DFT results

ωB97M-V//ωB97X-D3(BJ) run on gas-phase dissociation nBuSH⁺ → CH3CH2CH2CH2S + H⁺, parent molecule: 1-butanethiol (remark: not checked against measurements) finished: energy change on dissociation at 0 K = 8.16 eV
ωB97M-V//ωB97X-D3(BJ) run on gaseous RuI4, name: ruthenium tetraiodide (remark: not checked against measurements; a ground state's spin is unsure; probably a little low, as the bonds to iodine come out too short) finished: anion VDE = 4.42 eV
B2GP-PLYP-D3(BJ)//ωB97X-D3(BJ) run on the gas-phase dissociation TaHCl → TaH + Cl (remark: not checked against measurements; includes a large, rough spin-orbit shift; a ground state's spin is unsure) finished: bond dissociation energy (BDE) at 0 K = 4.82 eV
r2SCAN+rVV10//rev-vdW-DF2 run on CHCHCHCCH* → CHCHCH* + CHC* over the Si-terminated (011) facet of RhSi (MnP-type structure, b < a < c) (remark: the same calculation in rev-vdW-DF2 missed its lab check) finished: activation energy from the adsorbed reactant = 1.49 eV